{"compound": "half-Heusler ThNiSn", "system": "element: Ni", "method": "r²SCAN, harmonic", "one-dimensional root-mean-square displacement of nickel at 298 K from r2SCAN [Å]": 0.095}
{"compound": "CeNiGa", "space_group": "P-62m", "method": "r²SCAN, harmonic", "one-dimensional root-mean-square displacement of nickel at 298 K from r2SCAN [Å]": 0.097}
{"compound": "Ni3Si4", "space_group": "R-3m", "system": "element: Ni", "method": "r²SCAN, harmonic", "one-dimensional root-mean-square displacement of nickel at 298 K from r2SCAN [Å]": 0.073}